1. Au5Cr [Pmmm]: r²SCAN computed band gap 0.0 eV
2. ScMgRbCl6 [P312]: HSE computed band gap 5.8 eV